Computed values

Ca2CuO3 in Immm, La replacing Ca, 1 in 10 by HISS (remark: doubtful: this method may have relaxed the cell to another structure than the given one) -> electronic density of states near the Fermi level (within about 0.4 eV) 0.101 states/eV per atom
FeCo11Ni3Cu3 in P31m, middle pair by HISS (remark: doubtful: the run may have ended in a false, metastable or unconverged electronic or spin state) -> electronic density of states near the Fermi level (within about 0.4 eV) 0.264 states/eV per atom, spin polarisation near the Fermi level -24.02 %, total magnetization of the cell 53.69 μ_B, largest atomic spin magnetic moment 3.390 μ_B
AgAuTe in C2/m, S replacing Te, 12.5% S by r²SCAN (remark: doubtful: it relaxed to a cell whose proportions differ from the given one's by over 8%) -> electronic density of states near the Fermi level (within about 0.4 eV) 0.129 states/eV per atom
TaIr in Pmma, Nb replacing Ta (site 2 of 2), 16.7% Nb by r²SCAN -> electronic density of states near the Fermi level (within about 0.4 eV) 0.732 states/eV per atom
HfGe in Fm-3m, Al replacing Ge, 1 in 16 by r2SCAN+SOC -> electronic density of states near the Fermi level (within about 0.4 eV) 0.220 states/eV per atom
Hf2FeIr in Fm-3m by PBEsol -> electronic density of states near the Fermi level (within about 0.4 eV) 0.565 states/eV per atom, spin polarisation near the Fermi level 38.93 %, largest atomic spin magnetic moment 1.244 μ_B
CeRu2Ge2 in I4/mmm, neutral Ge-on-Ru antisite, 25-atom cell by r²SCAN -> electronic density of states near the Fermi level (within about 0.4 eV) 0.800 states/eV per atom, spin polarisation near the Fermi level 29.67 %, total magnetization of the cell 5.043 μ_B, largest atomic spin magnetic moment 0.879 μ_B
ε-Ti2N in P42/mnm, W substituting for Ti, 1 in 16 by optB86b-vdW -> electronic density of states near the Fermi level (within about 0.4 eV) 0.516 states/eV per atom
Ca2Rh3Zn in R-3m, neutral Zn vacancy, 24-atom cell by r²SCAN -> electronic density of states near the Fermi level (within about 0.4 eV) 0.896 states/eV per atom
SrMo2Si2C in P4/mmm, neutral H in an interstitial position, 24-atom cell by N12 -> electronic density of states near the Fermi level (within about 0.4 eV) 0.490 states/eV per atom
Sb3AsTe3 in C2/m by r²SCAN -> electronic density of states near the Fermi level (within about 0.4 eV) 0.156 states/eV per atom
LaTi2AlO6 in Pmc21, neutral O vacancy (site 3 of 4), 40-atom cell by LDA -> electronic density of states near the Fermi level (within about 0.4 eV) 0.491 states/eV per atom
Ta3B2 in P4/mbm, Cu replacing Ta (12-fold site), 16.7% Cu by BEEF-vdW -> electronic density of states near the Fermi level (within about 0.4 eV) 0.256 states/eV per atom
CaNi4Ge6 in I-42m by TM -> electronic density of states near the Fermi level (within about 0.4 eV) 0.440 states/eV per atom
Ta5Ni4P4 in P-1, neutral Ta vacancy (11-fold site), 26-atom cell by optB86b-vdW -> electronic density of states near the Fermi level (within about 0.4 eV) 0.502 states/eV per atom
Sr2Pt6BP in R-3m, neutral Sr vacancy, 30-atom cell by AM05 -> electronic density of states near the Fermi level (within about 0.4 eV) 0.345 states/eV per atom
Nb3B2 in P4/mbm, Cd replacing Nb (12-fold site), 1 in 18 by r2SCAN+rVV10 -> electronic density of states near the Fermi level (within about 0.4 eV) 0.318 states/eV per atom
NbPd2 in Immm, Bi replacing Nb, 1 in 9 by optB88-vdW -> electronic density of states near the Fermi level (within about 0.4 eV) 0.682 states/eV per atom
ZrNi2Al5 in C2/m by vdW-DF -> electronic density of states near the Fermi level (within about 0.4 eV) 0.303 states/eV per atom
CaSn2Bi2 in Cmcm, neutral Bi interstitial, 30-atom cell by LDA -> electronic density of states near the Fermi level (within about 0.4 eV) 0.505 states/eV per atom
ScCoFeSi2 in I-4m2, Os substituting for Fe, 1 in 5 by HISS -> electronic density of states near the Fermi level (within about 0.4 eV) 0.291 states/eV per atom
Ni6InSb in P4/mmm by HISS (remark: doubtful: the average over energy may be far from the value at the Fermi level itself, and can even change the other way) -> electronic density of states near the Fermi level (within about 0.4 eV) 0.441 states/eV per atom
NpSi2 in C2/c, Nb replacing Np, 1 in 8 by optPBE-vdW -> electronic density of states near the Fermi level (within about 0.4 eV) 1.505 states/eV per atom, spin polarisation near the Fermi level 8.20 %, total magnetization of the cell 3.914 μ_B, largest atomic spin magnetic moment 3.533 μ_B
PtPd2Ag3 in P-3m1 by HSE06 (remark: doubtful) -> electronic density of states near the Fermi level (within about 0.4 eV) 0.403 states/eV per atom